First-principles data

LDA against the same structure relaxed again run on pyrite-type OsTe2, compare: structure finished: total energy in the local density approximation minus that of the lower structure in the attempt's report = -5 meV atom⁻¹
LDA against the same structure relaxed again run on Sc2S3 (space group R-3), compare: structure finished: total energy in the local density approximation minus that of the lower structure in the attempt's report = 32 meV atom⁻¹